When ordered HgS₀.₂₅Se₀.₂₅Te₀.₅ in #10 is calculated with DFT (PBE), the Hg-site bond length averaged over the 6 nearest neighbours is 2.966 Å.